formula & symmetry & system & theory & remark & result \\
\hline
rutile GeO$_{2}$ & P4$_{2}$/mnm & Si-Ga pair ($\mathrm{Si_{Ge}}$–$\mathrm{Ga_{Ge}}$), in its lowest form at each charge & HSE & the supercell may bias an open shell's anisotropy; a charge isn't stable at this strain; not checked against measurements & change in defect formation energy at -2% biaxial strain in the (001) plane for charge state +1, with the Fermi level at the VBM 24 meV \\
HfO$_{2}$ on (001) germanium & - & Ge dangling bond (backed by two Ge and one O) with added Cl (charge 0; 0.1 Å into the amorphous HfO2 from the interface; nearest its centre are Cl at 1.1 Å, Ge at 1.1 Å and O at 2.2 Å) in a stack & PBEsol on HSE06 geometries & atoms' shifts narrowly missed their lab check; one small model of the interface & change in initial-state Ge 2p binding energy caused by the defect at one atom 4.0 Å from its centre -0.04 eV; change in initial-state O 1s binding energy caused by the defect at one atom 4.3 Å from its centre 0.01 eV; change in initial-state Hf 4f binding energy caused by the defect at one atom 4.3 Å from its centre -0.03 eV; change in initial-state O 1s binding energy caused by the defect at one atom 4.4 Å from its centre -0.01 eV; change in initial-state Ge 2p binding energy caused by the defect at one atom 4.5 Å from its centre 0.00 eV; change in initial-state Ge 2p binding energy caused by the defect at one atom 4.6 Å from its centre 0.03 eV \\
amorphous Al$_{2}$O$_{3}$ with 7.2 OH groups/nm² & - & C atom (in C2H5Zn; bonded to 2 H, C and Zn) of the adsorbed product of the step O-H* + ZnEt2 → O-ZnEt* + C2H6, coverage 0.90 per nm² & r²SCAN ΔSCF on r²SCAN+rVV10 geometries & not checked against measurements; one small patch, and a learned potential made the glass; the surface is metastable, as it has a lower form; the product may have lower forms & core-level C 1s binding-energy shift relative to C bonded to 2 H, C and Zn in gaseous ZnEt2 -0.06 eV; C 1s core-level binding energy shift, initial-state term, relative to C bonded to 2 H, C and Zn in diethylzinc vapor 0.74 eV; final-state (screening) part of the C 1s shift (relative to C bonded to 2 H, C and Zn in gaseous ZnEt2) -0.80 eV \\
diamond cubic Si & Fd$\bar{3}$m & S-Ga pair ($\mathrm{S_{Si}}$–$\mathrm{Ga_{Si}}$), charge 0, spin 1/2, about C3v symmetry, nucleus: Si with 4 Si at 2.35 to 2.37 Å, 3.78 Å from the atom with the most spin, mean of 6 alike & PBEsol on HSE06 geometries & probably depends on the cell's size & atomic spin population (Voronoi partitioning) 0.013 electrons \\
amorphous InZnO_x (In/Zn = 2/1) & - & Zn atom (bonded to 4 O; 2.60 Å from the defect) at interstitial H (charge -1; as a hydroxyl; nearest metals Zn at 2.5 Å, Zn at 2.6 Å, Zn at 2.6 Å, In at 2.7 Å and In at 2.8 Å) & HSE06 on r²SCAN geometries & such values missed their lab check; a learned potential made the glass; it may ionize in a larger cell; metals trap two of the electrons, and in HSE06 such forms are almost never as stable as charge +1 & ⁶⁷Zn C_Q 20.0 MHz \\
reaction CHCHCCHO* + O* → CHCHCCO* + OH* on the Rh(100) surface & - & - & optB88-vdW//rev-vdW-DF2 & the same calculation in rev-vdW-DF2 missed its lab check & reaction barrier referenced to the separately adsorbed reactants 1.58 eV \\
molecular O$_{2}$ trapped interstitially in an amorphous In/Ga/Zn oxide, In:Ga:Zn = 3:1:2 & - & - & HISS & a learned potential made the glass; not checked against measurements, and a related check on crystals missed & standard deviation σ of the (0/-1) transition energy level over sites adjoining voids 0.53 eV \\
atomic N on (CH$_{3}$)$_{3}$CN-precovered Mo(110) (2.9 (CH$_{3}$)$_{3}$CN/nm²) & - & 1.75 nm² cell & rev-vdW-DF2 & - & net adsorbate charge (Bader partitioning of the electron density) -1.23 e; change in surface work function after adsorption 0.06 eV; highest harmonic vibrational frequency of the adsorbate 553 cm^-1 \\
interstitial H near the interface of SiO$_{2}$ on the polar faces of Al$_{0.25}$Ga$_{0.75}$N & - & 0.0 Å into the amorphous SiO2 from interface 2, the N face, (000-1), of Al0.25Ga0.75N against SiO2, bonded to 1 O at charge +1, bonded to 1 N at charge -1, Fermi level at the VBM of Al0.25Ga0.75N, against H2 molecules & HSE & one site in one model; the H stays a proton, with its electrons on the stack's own atoms; not checked against measurements & defect formation energy in charge state 0 0.74 eV; defect formation energy in charge state -1 3.75 eV \\
clean InN (10$\bar{1}$0) & - & reaction AlCl3(g) → AlCl2* + Cl* (dissociative adsorption; AlCl2 goes to the N atom and Cl to the In atom) at two bonded surface atoms (bare In and bare N), 1.61 nm² cell & r²SCAN+rVV10 & the saddle may be that of another motion & Bader charge of the reacting In atom at the transition state 1.59 e; Bader charge of the reacting N atom at the transition state -1.90 e; Bader charge of the reacting Al atom at the transition state 2.43 e; Bader charge of the reacting Cl atom at the transition state -0.64 e \\
a shorted capacitor of polar (Pca21) Hf0.5Zr0.5O2 (001) between W(110) electrodes & - & 8 cation planes thick, ordered alloy, bcc W strained to fit the film, abrupt single-domain model, polarization counted from cubic fluorite, with Mo in place of all the outermost cations and 1 O added for each outermost cation at its top interface, polarized away from the top interface, planes counted from the interface that the polarization points away from & r²SCAN+rVV10 & not checked against measurements & out-of-plane polar cation–anion displacement in cation layer 7 0.29 Å \\
decomposition of adsorbed Ta(NH)I$_{3}$ to adsorbed TaNI$_{3}$ and adsorbed H on the nitrogen-terminated (10$\bar{1}$1) face of ε-TaN & - & - & harmonic transition-state theory on r²SCAN+rVV10//rev-vdW-DF2 & the same calculation in rev-vdW-DF2 missed its lab check on barriers; a pose with a barely broken bond is lower; further bonds break past the saddle & 200 °C forward rate constant, log10(k/s⁻¹) 2.0; 300 °C forward rate constant, log10(k/s⁻¹) 3.9; 400 °C forward rate constant, log10(k/s⁻¹) 5.2 \\
an adlayer of HCOO on Ir(100) & - & 1.19 nm² cell & RPBE//rev-vdW-DF2 & - & Ē_f per adsorbate (θ = 0.8 nm⁻², zero of energy: H$_{2}$O(g), CH$_{4}$(g), H$_{2}$(g)) 1.82 eV; Ē_f per adsorbate (θ = 2.5 nm⁻², zero of energy: H$_{2}$O(g), CH$_{4}$(g), H$_{2}$(g)) 1.85 eV; Ē_f per adsorbate (θ = 3.4 nm⁻², zero of energy: H$_{2}$O(g), CH$_{4}$(g), H$_{2}$(g)) 1.85 eV; Ē_f per adsorbate (θ = 5.0 nm⁻², zero of energy: H$_{2}$O(g), CH$_{4}$(g), H$_{2}$(g)) 1.91 eV; Ē_f per adsorbate (θ = 6.7 nm⁻², zero of energy: H$_{2}$O(g), CH$_{4}$(g), H$_{2}$(g)) 1.96 eV; Ē_f per adsorbate (θ = 7.6 nm⁻², zero of energy: H$_{2}$O(g), CH$_{4}$(g), H$_{2}$(g)) 2.19 eV \\
non-crystalline InGaZnO$_{4}$ & - & one Ne atom & r²SCAN on r²SCAN+rVV10 geometries & not checked against measurements; a learned potential made the glass; in some cells a lower path may be missing, or the top is approximate, as no saddle converged & activation energy for permeation, from the gas phase to the top of the easiest path through the glass (median of 5 cells) 2.54 eV; overall diffusion barrier along the optimal minimum-energy path (MEP) through the glass, referenced to the lowest-energy site (5-cell median) 1.91 eV \\
zinc-blende GaP & F-43m & Cu on Ga's site, charge -1, spin 1/2, about C1 symmetry & r²SCAN on HSE06 geometries & - & total spin population on the Cu atoms 0.26 electrons; total spin population on the Ga atoms 0.09 electrons; total spin population on the P atoms 0.65 electrons \\
2H-AlN & - & vacancy-Zr pair ($\mathrm{V_{N}}$–$\mathrm{Zr_{Al}}$), charge -1, spin 1/2, about Cs symmetry, nucleus: N with 4 Al at 1.87 to 1.95 Å, 3.52 Å from the atom with the most spin, mean of 2 alike & PBEsol on HSE06 geometries & the sign means little, as η is near 1 & ¹⁴N nuclear quadrupole coupling constant 0.27 MHz \\